Computed values

crystal; space group; case; functional; remark; result
amorphous multicomponent oxide with In, Ga and Zn cations in a mole ratio of 1:1:2; -; metal atom (of those within 4 Å) whose 1s level changes most at interstitial H (charge +1); LAK ΔSCF on r2SCAN geometries; "not checked against measurements; a learned potential made the glass; without the cell's charged background, about 0.2 eV higher per unit of positive charge; some sites include a lasting rearrangement of the glass"; "ΔE_B(Zn 2p) relative to the Zn average in the defect-free film (mean of 17 sites where the atom is Zn) 0.21 eV; minimum Zn 2p core-level binding-energy shift over 17 Zn sites (relative to the Zn mean in the defect-free film) -0.30 eV; highest zinc 2p binding-energy shift among the 17 sites occupied by zinc, with that element's mean in the defect-free film taken as zero 0.59 eV"
ordered In₀.₇₅Al₀.₂₅As; P-43m, no. 215; Nb replacing Al, an ordered alloy; DD-RSH-CAM; -; "ZPL (e⁻ capture at q = +1) 0.67 eV; reorganisation energy λ for electron capture by a centre of charge +1 0.11 eV; average vibrational quantum for electron capture by a centre of charge +1 25 meV; lower-bound Huang-Rhys factor for capture of an electron by the defect with charge +1 4.6; classical activation energy for non-radiative electron capture by a centre of charge +1 0.67 eV; peak photon energy emitted if electron capture by the +1 charge state is radiative 0.55 eV"
bilayer of H-MoSTe (Te-Mo-S from the bottom) on H-MoSTe (S-Mo-Te from the bottom) in AbA CbC stacking; -; sites lettered from the bottom, anions in capitals; r2SCAN+rVV10; not checked against measurements; calculated energy band gap 1.07 eV
amorphous oxide of In and Ga in the atomic ratio 1:5; -; "O atom (bonded to 2 In and 1 Ga; 3.84 Å from the defect) at interstitial H (charge -1; as H on metal; nearest metals In at 1.8 Å, Ga at 2.5 Å, Ga at 2.7 Å, Ga at 2.9 Å and Ga at 3.0 Å)"; LAK on r2SCAN geometries; "such values missed their lab check; a learned potential made the glass; usually not the lowest form at this charge"; ¹⁷O NMR quadrupolar coupling parameter C_Q 4.83 MHz
amorphous multicomponent oxide with In, Ga and Zn cations in a mole ratio of 2:1:2; -; "O atom (bonded to 2 In and 1 Zn; 3.35 Å from the defect) at interstitial H (charge -1; as H on metal; nearest metals Zn at 1.7 Å, Zn at 1.8 Å, In at 3.0 Å, Ga at 3.0 Å and In at 3.2 Å)"; HSE06 on r2SCAN geometries; "such values missed their lab check; a learned potential made the glass; usually not the lowest form at this charge"; ¹⁷O NMR quadrupolar coupling parameter C_Q 5.26 MHz
α-Al₂O₃(0001) (hydroxylated, bridging OH: 15.3 nm⁻²); -; band of the Si-O stretch of O bonded to two Al and Si (one mode per cell) at the reacting site after the step O-H* + SiMe2(NMe2)2 → O-SiMe2(NMe2)* + HNMe2, 1.4 nm² cell; GGA-PBEsol; "not checked against measurements; the product may have lower forms"; IR band intensity per simulation cell (electric field along the surface normal) 160 km/mol
gaseous PdCl2(cod); -; name: dichloro(1,5-cyclooctadiene)palladium; ωB97M-V//ωB97X-D3(BJ); -; "change in cation energy upon geometry optimization from the neutral structure -0.55 eV; energy of the rearranged anion minimum relative to the vertically formed anion -0.75 eV"
insertion ScCl₃(g) + SiHCl(g) → Sc(SiHCl₂)Cl₂(g); -; -; PBE0-D3(BJ)//ωB97X-D3(BJ); "the same calculation in ωB97M-V missed its lab check on transition metals' reaction enthalpies; a species has a lower isomer; the bond is only partly broken in the product"; enthalpy change from reactants to products at 298 K -143.4 kJ/mol
Ta₂AlC; P6₃/mmc, no. 194; Ti in an interstitial position; RPBE on r2SCAN geometries; "not checked against measurements; a lower, disordered structure isn't counted; a lower resting form isn't counted; it pushes an atom of Al off its site"; heat of solution of Ti from bulk titanium 2.39 eV
diamond(111), with one H on each top C atom, after adsorbing 1.1 HF per nm²; -; reaction HF(g) → HF(surface, split or whole), 0.88 nm² cell; (RPA+rSE)@PBEsol//r2SCAN+rVV10; "r2SCAN+rVV10 missed its lab check on metals; a rebuilt layer, which a real surface needn't reach; this coverage is unstable against its neighbours, or a lower structure was missed"; mean energy of reaction for building up this coverage from zero 2.51 eV
reaction Ti(CH3)(Cp)* → Ti(CH3)* + (Cp)* on Si/Ti-terminated Ti5Si3(0001); -; -; rev-vdW-DF2; "the saddle has no imaginary mode on a rigid slab; the program warned about an electronic state"; "r(Ti···C) of the scissile bond in the transition structure 2.65 Å; total net Bader charge of the adsorbed species in the TS geometry -0.71 e; E_ZPE(TS) − E_ZPE(IS) -0.02 eV"
surface obtained by adding 9.1 O atoms per nm² to bare Cu(111); -; recoil ejection of CuO from the surface, kick along the outward normal to the group CuO as a whole with ligands that it shared with its neighbours, which has 6 Cu-Cu, 1 Cu-O and 2 O-Cu bonds to the surface and whose Cu lies 0.75 Å below the highest atom, 0.66 nm² cell at 0 K, one trajectory after a recoil of 11.09 eV; r2SCAN molecular dynamics; may be off, as the trajectory didn't conserve energy well; "atomic-sphere magnetic moment of the CuO group at t = 106.34 fs 0.83 μB; atomic-sphere magnetic moment of the CuO group at t = 128.87 fs 0.85 μB"